Calculated properties

With HSE06 ΔSCF on r2SCAN geometries, we obtain for beryllium at the gallium position next to an arsenic monovacancy in CuAu-I ordered In₀.₅Ga₀.₅As (In and Ga in alternate (001) planes (the real alloy is mostly random), charge 0, atom: As with 1 Be at 2.21 Å, 1 Ga at 2.46 Å and 2 In at 2.62 Å, 2.2 Å from the defect) (remark: such values missed their lab check; one k-point can split like atoms by about 0.3 eV) a change in arsenic 3d binding energy from its perfect-crystal value of -0.20 eV.